At the r²SCAN level, the a-HfSiO<sub>4</sub>/crystalline MoZrC<sub>2</sub> interface (remark: a learned potential made the glass) shows a Φ<sub>m</sub> of the separated electrode of 3.532 eV and an unrelaxed work of adhesion of 1.086 J m-2.
According to r²SCAN, the a-HfO<sub>2</sub>/CdPt interface (remark: a learned potential made the glass) has a Φ<sub>m</sub> of the separated electrode of 4.098 eV and an unrelaxed work of adhesion of 1.176 J m-2.
According to r²SCAN, the a-HfO<sub>2</sub>/crystalline Ta<sub>3</sub>WN<sub>4</sub> interface, interfacial oxygen 4.5 nm⁻² (remark: a learned potential made the glass) has a Φ<sub>m</sub> of the separated electrode of 6.320 eV.
According to r²SCAN, the a-HfO<sub>2</sub>/crystalline HfMoC<sub>2</sub> interface (remark: a learned potential made the glass) has a Φ<sub>m</sub> of the separated electrode of 3.506 eV and an unrelaxed work of adhesion of 1.909 J m-2.
At the r²SCAN level, crystalline MoTiN2 on amorphous ZrO2 with 2 O/nm² between them (remark: a learned potential made the glass) shows a Φ<sub>m</sub> of the separated electrode of 4.713 eV and an unrelaxed work of adhesion of 3.514 J m-2.
At the r²SCAN level, the a-ZrO<sub>2</sub>/crystalline CrW interface (remark: a learned potential made the glass) shows a Φ<sub>m</sub> of the separated electrode of 4.850 eV and an unrelaxed work of adhesion of 2.934 J m-2.
At the r²SCAN level, the a-Al<sub>2</sub>O<sub>3</sub>/V<sub>3</sub>Pt interface (remark: a learned potential made the glass) shows a Φ<sub>m</sub> of the separated electrode of 4.120 eV and an unrelaxed work of adhesion of 2.494 J m-2.
At the r²SCAN level, the a-ZrO<sub>2</sub>/crystalline TaAlC<sub>2</sub> interface (remark: a learned potential made the glass) shows a Φ<sub>m</sub> of the separated electrode of 4.227 eV and an unrelaxed work of adhesion of 2.190 J m-2.
According to r²SCAN, the a-HfO<sub>2</sub>/largely disordered Zr<sub>3</sub>Ir interface, interfacial oxygen 7 nm⁻² (remark: a learned potential made the glass) has a Φ<sub>m</sub> of the separated electrode of 3.860 eV.
At the r²SCAN level, the a-ZrO<sub>2</sub>/Pt<sub>3</sub>Ni interface (remark: a learned potential made the glass) shows a Φ<sub>m</sub> of the separated electrode of 5.237 eV and an unrelaxed work of adhesion of 1.744 J m-2.
At the r²SCAN level, the a-HfO<sub>2</sub>/crystalline TaWN<sub>2</sub> interface, interfacial oxygen 7 nm⁻² (remark: a learned potential made the glass) shows a Φ<sub>m</sub> of the separated electrode of 6.398 eV.
According to r²SCAN, the a-ZrO<sub>2</sub>/crystalline ScVC<sub>2</sub> interface, interfacial oxygen 2 nm⁻² (remark: a learned potential made the glass) has a Φ<sub>m</sub> of the separated electrode of 4.316 eV and an unrelaxed work of adhesion of 3.664 J m-2.
According to r²SCAN, the a-Al<sub>2</sub>O<sub>3</sub>/Sn<sub>3</sub>Pt interface (remark: a learned potential made the glass) has a Φ<sub>m</sub> of the separated electrode of 4.267 eV and an unrelaxed work of adhesion of 0.393 J m-2.
At the r²SCAN level, the a-Al<sub>2</sub>O<sub>3</sub>/crystalline Zr<sub>3</sub>TiC<sub>4</sub> interface, interfacial oxygen 2 nm⁻² (remark: a learned potential made the glass) shows a Φ<sub>m</sub> of the separated electrode of 4.479 eV and an unrelaxed work of adhesion of 3.092 J m-2.
According to r²SCAN, the a-ZrO<sub>2</sub>/Al<sub>3</sub>Zr interface (remark: a learned potential made the glass) has a Φ<sub>m</sub> of the separated electrode of 3.966 eV and an unrelaxed work of adhesion of 2.151 J m-2.
According to r²SCAN, crystalline NbOs on amorphous HfO2 with 4.5 O/nm² between them (remark: a learned potential made the glass) has a Φ<sub>m</sub> of the separated electrode of 5.029 eV and an unrelaxed work of adhesion of 3.327 J m-2.
At the r²SCAN level, the a-HfO<sub>2</sub>/crystalline Ti<sub>3</sub>Cd interface, interfacial oxygen 4.5 nm⁻² (remark: a learned potential made the glass) shows a Φ<sub>m</sub> of the separated electrode of 4.061 eV and an unrelaxed work of adhesion of 3.786 J m-2.
At the r²SCAN level, crystalline Al3Ti on amorphous Al2O3 (remark: a learned potential made the glass) shows a Φ<sub>m</sub> of the separated electrode of 3.984 eV and an unrelaxed work of adhesion of 1.690 J m-2.
At the r²SCAN level, the a-Al<sub>2</sub>O<sub>3</sub>/crystalline Ru<sub>3</sub>Sc interface, interfacial oxygen 7 nm⁻² (remark: a learned potential made the glass) shows a Φ<sub>m</sub> of the separated electrode of 3.450 eV and an unrelaxed work of adhesion of 3.089 J m-2.
At the r²SCAN level, the a-Al<sub>2</sub>O<sub>3</sub>/crystalline Rh interface, interfacial oxygen 7 nm⁻² (remark: a learned potential made the glass) shows a Φ<sub>m</sub> of the separated electrode of 6.216 eV and an unrelaxed work of adhesion of 1.352 J m-2.
According to r²SCAN, the a-HfO<sub>2</sub>/largely disordered Ru<sub>3</sub>Ba interface (remark: a learned potential made the glass) has a Φ<sub>m</sub> of the separated electrode of 2.573 eV and an unrelaxed work of adhesion of 2.738 J m-2.
According to r²SCAN, the a-ZrO<sub>2</sub>/crystalline Ti<sub>3</sub>YC<sub>4</sub> interface (remark: a learned potential made the glass) has a Φ<sub>m</sub> of the separated electrode of 4.122 eV and an unrelaxed work of adhesion of 4.514 J m-2.
According to r²SCAN, the a-ZrO<sub>2</sub>/largely disordered Hf<sub>3</sub>Ag interface, interfacial oxygen 7 nm⁻² (remark: a learned potential made the glass) has a Φ<sub>m</sub> of the separated electrode of 3.925 eV.
At the r²SCAN level, the a-ZrO<sub>2</sub>/crystalline Os<sub>3</sub>Cu interface, interfacial oxygen 7 nm⁻² (remark: a learned potential made the glass) shows a Φ<sub>m</sub> of the separated electrode of 6.178 eV and an unrelaxed work of adhesion of 1.657 J m-2.
According to r²SCAN, the a-HfO<sub>2</sub>/crystalline Ru<sub>3</sub>Zr interface, interfacial oxygen 2 nm⁻² (remark: a learned potential made the glass) has a Φ<sub>m</sub> of the separated electrode of 4.211 eV and an unrelaxed work of adhesion of 3.460 J m-2.
At the r²SCAN level, the a-HfO<sub>2</sub>/largely disordered HfPt interface, interfacial oxygen 4.5 nm⁻² (remark: a learned potential made the glass) shows a Φ<sub>m</sub> of the separated electrode of 4.178 eV.
At the r²SCAN level, largely disordered Os3Ca on amorphous HfO2 with 4.5 O/nm² between them (remark: a learned potential made the glass) shows a Φ<sub>m</sub> of the separated electrode of 2.987 eV.
According to r²SCAN, the a-ZrO<sub>2</sub>/crystalline Zr<sub>3</sub>Lu interface, interfacial oxygen 4.5 nm⁻² (remark: a learned potential made the glass) has a Φ<sub>m</sub> of the separated electrode of 3.400 eV and an unrelaxed work of adhesion of 3.787 J m-2.
At the r²SCAN level, crystalline Mo3AlC4 on amorphous HfO2 with 7 O/nm² between them (remark: a learned potential made the glass) shows a Φ<sub>m</sub> of the separated electrode of 5.439 eV.
At the r²SCAN level, the a-HfO<sub>2</sub>/crystalline Hf<sub>3</sub>NbN<sub>4</sub> interface (remark: a learned potential made the glass) shows a Φ<sub>m</sub> of the separated electrode of 2.722 eV and an unrelaxed work of adhesion of 2.599 J m-2.
At the r²SCAN level, the a-Al<sub>2</sub>O<sub>3</sub>/crystalline Re<sub>3</sub>Hf interface, interfacial oxygen 7 nm⁻² (remark: a learned potential made the glass) shows a Φ<sub>m</sub> of the separated electrode of 4.442 eV and an unrelaxed work of adhesion of 2.792 J m-2.
According to r²SCAN, the a-HfO<sub>2</sub>/Ca<sub>3</sub>Ru interface (remark: a learned potential made the glass) has a Φ<sub>m</sub> of the separated electrode of 2.796 eV.